DFT results

Within PBE, Y11Mn4In9 (Cmmm) is found to have a largest atomic spin magnetic moment of 3.150 Bohr magnetons.
Within PW91, Zn2SSe (P3m1) (under biaxial strain of +2% in the (0001) plane, other dimensions fixed) is found to have a conduction-band effective mass of 0.13 m_e.